First-principles data

formula & space group & functional & result \\
\hline
Be₂CoTi & R3̄m, No. 166 & DFT-r2SCAN & largest atomic moment 1.22 μB; magnetisation 0.27 T; size of the spin polarisation at Fermi level 3 % \\
Ge₃TeCl₄ & C2, No. 5 & rev-vdW-DF2 & volume 28.1 Å³ per atom \\
CoNaRb₂Cl₆ & Fm3̄m, No. 225 & DFT-PBE & density 2.97 g/cm³; energy above competing phases 8 meV/atom; cohesive energy 3.04 eV/atom \\
Mg₃Fe₂O₈H₄ & P3̄m1, No. 164 & r2SCAN+rVV10 & net moment 0.00 μB per atom \\
VRuSbO₆ & P4₂nm, No. 102 & DFT-r2SCAN & energy of formation -1.77 eV per atom \\
CuCl₃ & R3̄, No. 148 & r2SCAN+rVV10 & net moment 0.50 μB per atom \\
RuFeSr₃O₇ & I4mm, No. 107 & DFT-r2SCAN & net moment 0.00 μB per atom \\
Zr₂CsCl₉ & P6̄m2, No. 187 & DFT-PBE & volume 37.9 Å³ per atom \\
W₂TiSiB₄ & Pmmm, No. 47 & DFT-PBE & net moment 0.00 μB per atom \\
K₃MnO₄ (potassium hypomanganate) & I4̄2m, No. 121 & r2SCAN+U & volume 18.3 Å³ per atom \\
ZnCu₂Ni & P4/mmm, No. 123 & DFT-r2SCAN & density 9.06 g/cm³; energy above competing phases 6 meV/atom; cohesive energy 3.60 eV/atom; states at Fermi level 0.25 per eV per atom \\
SnRb₆I₁₀ & P3̄1c, No. 163 & r2SCAN+rVV10 & net moment 0.00 μB per atom \\